Calculated properties

Task: estimate the rigid-ion Morse (force field) result for cobalt aluminate (space group Fd3̄m).
Answer: lowest zone-center optical phonon frequency (negative if imaginary) 192.9 1/cm

Q: What does DFT (PBEsol) give for PtAg₄ (space group Immm)?
A: The lowest zone-center optical phonon frequency (negative if imaginary) is 60.50 1/cm.

Task: estimate the PBE+D3(BJ) result for ordered MoS₁.₅Se₀.₅ (space group P3m1) (under +1.2% shear between [112̄0] and [0001]).
Answer: lowest zone-center optical phonon frequency (negative if imaginary) 34.31 1/cm

Q: What does PET-OMat-S (machine-learned potential) give for BaCr2SnO6 (space group P4/mmm)?
A: The lowest zone-center optical phonon frequency (negative if imaginary) is -157.1 1/cm.